r²SCAN gives Mg5ZnAl4N8 (P1) (remark: doubtful: the cell and its end members may not have kept one structure) a mixing energy relative to Mg3Al2N4 and Zn3Al2N4 in the C2/c structure of 12.09 meV/atom.
HSE gives the AlSc4N5 (100) surface (I4/m) (13.9 Å thick film) an EA of 2.7 eV.
GGA-PBEsol gives Co4Pt2Ni (C2/m) a net spin moment of 1.2 μB per atom.
MACE-MPA-0 (machine-learned potential) predicts that Ti4CrMoN6 (C2/m) (remark: doubtful: the cell and its end members may not have kept one structure) has a mixing energy relative to Ti2CrN3 and Ti2MoN3 in the Immm structure of 4.633 meV/atom.
GGA-PBEsol gives Mn substituting for Ni in Ni (Fm-3m) (6.25% Mn) an a of 3.475 Å, a mean distance between the dopant and its 12 nearest neighbours of 2.466 Å and a per-atom volume change ΔV/V_0 of 0.964 %.
rev-vdW-DF2 predicts that a sheet of MnPSe3 (C2/m) (2 layers) has a N(E) within ~0.2 eV of E_F of 0.411 states/eV per atom, a spin polarization P close to the Fermi level of 50.84 % and a largest local magnetic moment (spin contribution) of 4.022 μ_B.
GGA-PBE gives the Pt3In5Ga (100) surface (I-4m2) (6.8 Å thick film) a N(E) within ~0.2 eV of E_F of 0.491 states/eV per atom.
DFT-LDA predicts that a neutral silicon vacancy defect (VSi) (site 2 of 2) in Pd2Si (P31m) (27-atom supercell) has a N(E) within ~0.4 eV of E_F of 0.351 states/eV per atom.
revPBE predicts that the GaAlBAs3 (11-20) surface (P3m1) (9.6 Å thick film) (remark: doubtful: it includes the strain energy of another functional's geometry) has an E_surf of 0.3 J m-2.
MACE-MPA-0 (machine-learned potential) gives VRuN (I-4m2) a formation energy of -0.3 eV atom⁻¹.
GGA-PBEsol predicts that the WMo2 (001) surface (Fmmm) (13.3 Å thick film) has a N(E) within ~0.2 eV of E_F of 0.753 states/eV per atom.
RPBE predicts that W3MoSi8 (C2/m) has a N(E) within ~0.4 eV of E_F of 0.119 states/eV per atom.